First-principles data

With ωB97M-V//ωB97X-D3(BJ), we obtain for the gas-phase dissociative electron attachment e⁻ + BCl2(NCO) → BCl(NCO)⁻ + Cl (remark: not checked against measurements) a thermochemical threshold energy at 0 K of 3.82 eV.
With B2GP-PLYP-D3(BJ)//ωB97X-D3(BJ), we obtain for the gas-phase dissociative electron attachment e⁻ + Ir(SiH3)(CO)4 → Ir(CO)4⁻ + SiH3 (remark: not checked against measurements) a thermochemical threshold energy at 0 K of -0.06 eV.
Calculations on the gas-phase dissociative electron attachment e⁻ + BH2(iPr) → BH2⁻ + iPr with ωB97M-V//ωB97X-D3(BJ) (remark: not checked against measurements; a ground state's spin is unsure) yield a thermochemical threshold energy at 0 K of 3.95 eV.
Calculations on the gas-phase reaction e + MoOCl(NH₂) → MoO(NH₂) + Cl⁺ + 2e with CCSD(T)//ωB97X-D3(BJ) (remark: not checked against measurements; some of this molecule's thresholds have a large triples correction; a ground state's spin is unsure) yield a thermochemical threshold energy at 0 K of 17.28 eV.
Calculations on the gas-phase ion-pair formation e⁻ + AlCl2(NEt2) → AlCl2⁻ + NEt2⁺ (rearranged) + e⁻ with ωB97M-V//ωB97X-D3(BJ) (remark: not checked against measurements) yield a thermochemical threshold energy at 0 K of 6.67 eV.
Calculations on dissociative electron attachment to gas-phase BCl₂Br yielding Br⁻ and BCl₂ with PBE0-D3(BJ)//ωB97X-D3(BJ) (remark: not checked against measurements) yield a thermochemical threshold energy at 0 K of 0.97 eV.
Calculations on the gas-phase reaction e + RuH₂Cl₂ → RuH₂Cl + Cl⁺ + 2e with B2GP-PLYP-D3(BJ)//ωB97X-D3(BJ) (remark: not checked against measurements; a species has a lower, rearranged form) yield a thermochemical threshold energy at 0 K of 16.66 eV.
Calculations on the gas-phase ion-pair formation e⁻ + ZnH(NHtBu) → Zn(NHtBu)⁺ + H⁻ + e⁻ with B2GP-PLYP-D3(BJ)//ωB97X-D3(BJ) (remark: not checked against measurements) yield a thermochemical threshold energy at 0 K of 10.20 eV.
Calculations on the gas-phase ion-pair formation e⁻ + RhMeCl → RhCl⁻ + CH3⁺ + e⁻ with CCSD(T)//ωB97X-D3(BJ) (remark: not checked against measurements) yield a thermochemical threshold energy at 0 K of 10.44 eV.
With B2GP-PLYP-D3(BJ)//ωB97X-D3(BJ), we obtain for the gas-phase dissociative electron attachment e⁻ + HfCl2(OMe) → HfCl2 + OCH3⁻ (remark: not checked against measurements; spin-contaminated) a thermochemical threshold energy at 0 K of 3.87 eV.
With r2SCAN-D4//ωB97X-D3(BJ), we obtain for the gas-phase dissociative electron attachment e⁻ + Sb(vinyl)3 → Sb(vinyl)2⁻ + C2H3 (remark: not checked against measurements) a thermochemical threshold energy at 0 K of 1.06 eV.
Calculations on the gas-phase dissociative electron attachment e⁻ + Nb(OEt)4 → Nb(OEt)3 + OEt⁻ with B2GP-PLYP-D3(BJ)//ωB97X-D3(BJ) (remark: not checked against measurements) yield a thermochemical threshold energy at 0 K of 2.27 eV.